First-principles data

We ran PBE+D3(BJ) on In5GaSe5S (space group P3m1) (+1.5% uniaxial deformation along [1-100]) and found that its volume is 28.2 Å³/atom.